DFT results

Formula	Space group	Theory	Result
monoclinic La₄RhAg	C2/c, monoclinic	r²SCAN	nearest neighbours (La–Rh) 2.79 Å; nearest neighbours (La–Ag) 3.24 Å
TlFe2PdBr8	Cm	r²SCAN+U+rVV10	nearest neighbours (Fe–Br) 2.33 Å; nearest neighbours (Pd–Br) 2.59 Å; nearest neighbours (Tl–Br) 3.21 Å
hexagonal LiCaPb	P6̄m2, hexagonal	r²SCAN	nearest neighbours (Li–Pb) 2.86 Å; nearest neighbours (Li–Ca) 3.23 Å; nearest neighbours (Ca–Pb) 3.31 Å
monoclinic Y₂Pd₉Sb₃	C2/c, monoclinic	r²SCAN	nearest neighbours (Pd–Sb) 2.56 Å; nearest neighbours (Y–Pd) 3.02 Å
orthorhombic PdSeO₃	Pnma, orthorhombic	r²SCAN	nearest neighbours (Se–O) 1.68 Å; nearest neighbours (Pd–O) 2.00 Å
monoclinic Cs₂K₃IrO₆	C2/m, monoclinic	r²SCAN	nearest neighbours (Ir–O) 1.90 Å; nearest neighbours (K–O) 2.57 Å; nearest neighbours (Cs–O) 2.92 Å
tetragonal Zr₂Pd₂Cu	P4/mbm, tetragonal	r²SCAN	nearest neighbours (Zr–Pd) 2.63 Å; nearest neighbours (Pd–Cu) 2.84 Å
Fr2Pb3I8	C2/m	r²SCAN+rVV10	nearest neighbours (Pb–I) 3.15 Å; nearest neighbours (Fr–I) 3.82 Å
monoclinic Na₃Mn₄Te₆	C2/m, monoclinic	r²SCAN+rVV10	nearest neighbours (Mn–Te) 2.65 Å; nearest neighbours (Na–Te) 3.13 Å
B6O	R-3m	r²SCAN	nearest neighbours (B–O) 1.49 Å; nearest neighbours (B–B) 1.69 Å
tetragonal RaLaCuO₂(BO₃)	P4bm, tetragonal	r²SCAN+U	nearest neighbours (B–O) 1.38 Å; nearest neighbours (Cu–O) 1.97 Å; nearest neighbours (La–O) 2.53 Å; nearest neighbours (Ra–O) 2.84 Å
Ce2Mn3Cu9As7	P-6	r²SCAN	nearest neighbours (Cu–As) 2.42 Å; nearest neighbours (Mn–As) 2.59 Å; nearest neighbours (Ce–As) 3.05 Å
tetragonal Ba₂ZrTiN₄	P4mm, tetragonal	r²SCAN	nearest neighbours (Ti–N) 1.81 Å; nearest neighbours (Zr–N) 2.00 Å; nearest neighbours (Ba–N) 2.80 Å
ThU8O18	P-1	r²SCAN+U	nearest neighbours (U–O) 2.27 Å; nearest neighbours (Th–O) 2.38 Å
tetragonal TiPt₆Zn	P4/mmm, tetragonal	r²SCAN	nearest neighbours (Pt–Pt) 2.74 Å; nearest neighbours (Ti–Pt) 2.74 Å; nearest neighbours (Pt–Zn) 2.77 Å
tetragonal BAsSe₄	I4̄, tetragonal	r²SCAN+rVV10	nearest neighbours (B–Se) 2.05 Å; nearest neighbours (As–Se) 2.37 Å
Ti3Pd4In2	C2/m	r²SCAN	nearest neighbours (Ti–Pd) 2.71 Å; nearest neighbours (Pd–In) 2.73 Å
orthorhombic RaVS₃	Cmc2₁, orthorhombic	r²SCAN	nearest neighbours (V–S) 2.15 Å; nearest neighbours (Ra–S) 3.33 Å
monoclinic Y₆SiP₂Se₃	C2/m, monoclinic	r²SCAN	nearest neighbours (Y–P) 2.79 Å; nearest neighbours (Y–Si) 2.81 Å; nearest neighbours (Y–Se) 2.94 Å
Y3PtZn3Si2	P-62m	r²SCAN	nearest neighbours (Zn–Si) 2.67 Å; nearest neighbours (Pt–Zn) 2.68 Å; nearest neighbours (Y–Pt) 2.85 Å
Ag6Ga5Al	C2/m	r²SCAN	nearest neighbours (Ag–Al) 2.76 Å; nearest neighbours (Ag–Ga) 2.77 Å
monoclinic HfTi₂Te₄	C2/m, monoclinic	r²SCAN+rVV10	nearest neighbours (Ti–Te) 2.74 Å; nearest neighbours (Hf–Te) 2.86 Å
orthorhombic Ga₈Ge	Fmmm, orthorhombic	r²SCAN	nearest neighbours (Ga–Ge) 2.64 Å; nearest neighbours (Ga–Ga) 2.67 Å
trigonal Sr₆N₃H₂Cl	P3̄m1, trigonal	r²SCAN	nearest neighbours (Sr–N) 2.59 Å; nearest neighbours (Sr–H) 2.85 Å; nearest neighbours (Sr–Cl) 3.12 Å
SrBi4Cu3O12	Im-3	r²SCAN+U	nearest neighbours (Cu–O) 1.98 Å; nearest neighbours (Bi–O) 2.22 Å; nearest neighbours (Sr–O) 2.88 Å
orthorhombic ZrPt₄In	Cmcm, orthorhombic	r²SCAN	nearest neighbours (Pt–In) 2.71 Å; nearest neighbours (Pt–Pt) 2.77 Å; nearest neighbours (Zr–Pt) 2.79 Å
tetragonal FeIn₂S₄	I4̄2m, tetragonal	r²SCAN+rVV10	nearest neighbours (Fe–S) 2.32 Å; nearest neighbours (In–S) 2.48 Å
monoclinic Ti₄Mn₂In₅	P2/m, monoclinic	r²SCAN	nearest neighbours (Ti–Mn) 2.59 Å; nearest neighbours (Mn–In) 2.77 Å; nearest neighbours (Ti–In) 2.96 Å
tetragonal ordered W₀.₂₅Mo₀.₇₅	P4/mmm, tetragonal	r²SCAN	nearest neighbours (Mo–Mo) 2.73 Å; nearest neighbours (W–Mo) 2.73 Å
rhombohedral CsK₂Ag₃P₂	R3̄m, rhombohedral	r²SCAN+rVV10	nearest neighbours (Ag–P) 2.45 Å; nearest neighbours (K–P) 3.32 Å; nearest neighbours (Cs–K) 3.77 Å
triclinic Ni₇Pt₄	P1̄, triclinic	r²SCAN	nearest neighbours (Ni–Pt) 2.53 Å; nearest neighbours (Ni–Ni) 2.54 Å
TiIr2Pt	P4/mmm	r²SCAN	nearest neighbours (Ir–Pt) 2.73 Å; nearest neighbours (Ti–Ir) 2.73 Å